[GGA-PBEsol] orthorhombic CaSnSSe (Pmm2): Hill shear modulus = 28.19 GPa, VRH Young's modulus = 71.19 GPa, Poisson's ratio (Voigt–Reuss–Hill average) = 0.263, longitudinal sound velocity vl (polycrystalline) = 4.382 km s⁻¹, S-wave velocity of the polycrystalline material = 2.486 km s⁻¹, Debye temperature (elastic) = 283.1 K